Computed values

| formula | symmetry | case | theory | N(E) within ~0.4 eV of EF [states/eV per atom] |
|---|---|---|---|---|
| Ag4 Ge1 Pb1 S6 | Cm | at 8 gigapascals | optB86b-vdW | 0.260 |
| Cu6 Ge1 O8 | Fm-3m | at 6 gigapascals | DFT-PBEsol | 0.416 |